Simulation summary

Calculations on Cd4SSe2Te (I-42m) with r2SCAN yield a harmonic mean of the directional hole effective masses of 0.266 m0. Calculations on Cd3Zn2SeSTe3 (Cm) with PBEsol yield a harmonic mean of the directional hole effective masses of 0.156 m0, a GH of 17.97 GPa, a Young's modulus (Voigt–Reuss–Hill average) of 48.09 GPa, a VRH Poisson's ratio of 0.338 and a polycrystalline longitudinal sound velocity of 3.600 km/s. Calculations on TaV3O10 (P1) with BEEF-vdW yield a harmonic mean of the directional hole effective masses of 4.566 m0 and a ΔE_mix vs. C2/c Ta2O5 and C2/c V2O5 of 3.533 meV atom⁻¹. With GLLB-SC, we obtain for SrCa2PbTe2Se2 (P2/m) (remark: doubtful) a harmonic mean of the directional hole effective masses of 1.153 m0. With r2SCAN, we obtain for SrCaNH (R3m) (remark: doubtful) a harmonic mean of the directional hole effective masses of 3.574 m0. Calculations on ScTaO4 (C2/m) with r2SCAN+D3(BJ)-ATM yield a harmonic mean of the directional hole effective masses of 6.865 m0. Calculations on HgMg3Te3Se (R3m) with MS0 yield a harmonic mean of the directional hole effective masses of 0.337 m0 and a ΔE_mix vs. P-43m HgMg3Se4 and P-43m HgMg3Te4 of 8.936 meV atom⁻¹. Calculations on NaGaIn2I6 (R-3) with PBEsol yield a harmonic mean of the directional hole effective masses of 1.798 m0, a GH of 3.49 GPa, a Young's modulus (Voigt–Reuss–Hill average) of 9.60 GPa, a second-order elastic constant C11 of 20.72 GPa and a second-order elastic constant C12 of 13.35 GPa. With PBEsol, we obtain for Pb5S2Se2Te (R3m) (remark: doubtful: the gap is so narrow that the bands may be inverted) a harmonic mean of the directional hole effective masses of 0.106 m0. Calculations on Nb2MoO8 (Cm) with PBEsol yield a harmonic mean of the directional hole effective masses of 2.071 m0 and a maximum zone-centre vibrational frequency of the computational cell of 940.0 cm⁻¹. With HSE06, we obtain for Al4PN3 (P-43m) a harmonic mean of the directional hole effective masses of 0.590 m0. Calculations on NaLiMgS2 (I-4m2) with PBEsol yield a harmonic mean of the directional hole effective masses of 0.946 m0. Calculations on Sc5AlN6 (P2/m) with optPBE-vdW (remark: doubtful: the gap is so narrow that the bands may be inverted) yield a harmonic mean of the directional hole effective masses of 0.362 m0. With TASK, we obtain for Zn2PbSiSbP3 (P1) (remark: doubtful: the gap is so narrow that the bands may be inverted) a harmonic mean of the directional hole effective masses of 0.168 m0. With LDA, we obtain for K2InH5 (P4/mmm) (remark: doubtful: the gap is so narrow that the bands may be inverted) a harmonic mean of the directional hole effective masses of 0.400 m0. With r2SCAN, we obtain for LaPbSbO6 (P312) (remark: doubtful) a harmonic mean of the directional hole effective masses of 3.445 m0.